First-principles data

rev-vdW-DF2 run on cyclo-C(CH3)(NCH3)N(CH3)Si adsorbed on Ru(10-11) (remark: a pose with a barely broken bond is lower; some starts fell apart, so it may be short-lived) finished: silicon–nitrogen bond length in the adsorbate = 1.72 Å